compound; space group; case; functional; remark; result
CsRbK4Br6; C2/m; -; BEEF-vdW; -; calculated direct gap Eg,dir 4.434 eV
C14H10N4O4; P-1; at 1.5 GPa; HSE06+D3; -; conduction-band effective mass 3.20 m_e
Zr3Pt2NiGe3; P3m1; +0.5% equibiaxial strain in (11-20); DFT-HSE06; -; average volume per atom 18.6 Å³ per atom
SO3; P-421c; at 3 GPa; LC-ωPBE; -; calculated direct gap Eg,dir 13.59 eV
ZrSe2; R3m; -; DFT (LDA); -; average volume per atom 23.7 Å³ per atom
PrMo2Si2C; P4/mmm; -2.25% equibiaxial strain in (001); MACE-MPA-0 (machine-learned potential); -; "elastic strain energy 23.85 meV/atom; average in-plane stress (tensile positive) -11.11 GPa"
TiTa4Mn5; P4/mmm; -; PET-OMat-S (machine-learned potential); -; "arithmetic mean of the Voigt and Reuss shear moduli 95.55 GPa; E_Hill 249.5 GPa; C11 402.7 GPa; C12 121.9 GPa; C13 119.0 GPa; C33 401.5 GPa"
SrBi2SnO6; R3; -2.4% biaxial strain in the (10-10) plane; EV93; -; calculated direct gap Eg,dir 3.565 eV
LiVSe2; R3m; -0.75% equibiaxial strain in (0001); DFT (LDA); -; calculated electronic band gap 0.52 eV
Pd6Se; R-3m; uniaxial strain ε = -1% along [1-100]; DFT-r2SCAN; doubtful: the average over energy may be far from the value at the Fermi level itself, and can even change the other way; N(E) within ~0.2 eV of EF 0.794 states/eV per atom
Sr3RuO6; C2/m; -; WC; -; magnetic moment per atom 0.20 μB/atom
Cs2TiI3Cl3; Fmm2; -; DFT-HSE06; -; calculated electronic band gap 1.91 eV
BaPbSn2O6; Pmm2; -; SevenNet-l3i5 (machine-learned potential); -; incompressibility 125 GPa
C6H2B2Cl2O4; P-1; at 2 GPa; GW (G₀W₀@r2SCAN); -; calculated electronic band gap 5.50 eV
Fe3CoNi8; Cmmm; +0.5% equibiaxial strain in (001); DFT-PBEsol; -; "unit cell dimension a 4.938 angstrom; cell length b 14.80 angstrom; c-axis length 3.492 angstrom; mass per unit volume 9.056 g/cc; mean nearest-neighbour (NN) spacing 2.461 angstrom; min. Fe–1NN distance 2.451 angstrom"
Al5N3As2; R3m; -; DFT-PBEsol; -; "mass per unit volume 3.827 g/cc; mean nearest-neighbour (NN) spacing 2.108 angstrom; unit cell dimension a 3.099 angstrom; c-axis length 51.14 angstrom; mean radius of the first coordination shell around the aluminum site 2.159 angstrom"